DFT results

We ran r²SCAN on Y2Rh3Ir (space group R-3m) and found that its ΔHf is -0.80 eV per atom. When Mg2Pd4ScY (space group R-3m) is calculated with r²SCAN, the ΔHf is -0.81 eV per atom. We ran r²SCAN+rVV10 on Br3Cs2Tl (space group C2/m) and found that its ΔHf is -1.64 eV per atom. When C12Fe8La21Si7 (space group Fm-3m) is calculated with r²SCAN, the ΔHf is -0.41 eV per atom. We ran r²SCAN on Ge3Ti3V2 (space group P6_3/mcm) and found that its ΔHf is -0.68 eV per atom. We ran r²SCAN+U+rVV10 on Cl8CrInSn2 (space group P-1) and found that its ΔHf is -1.18 eV per atom. When H7Mg2Rb3 (space group I4/mmm) is calculated with r²SCAN, the ΔHf is -0.33 eV per atom. We ran r²SCAN+rVV10 on LaMg3Sb3 (space group R-3) and found that its ΔHf is -0.79 eV per atom. We ran r²SCAN on Ti2Ni2AlBi (space group I-42d) and found that its ΔHf is -0.45 eV per atom. We ran r²SCAN+rVV10 on BaCl6PbSn (space group P4_2nm) and found that its ΔHf is -1.79 eV per atom. When AsF6Fr2Rb (space group Fm-3m) is calculated with r²SCAN, the ΔHf is -2.65 eV per atom. We ran r²SCAN on Ba2Cu2PaS5 (space group C2/m) and found that its ΔHf is -1.73 eV per atom.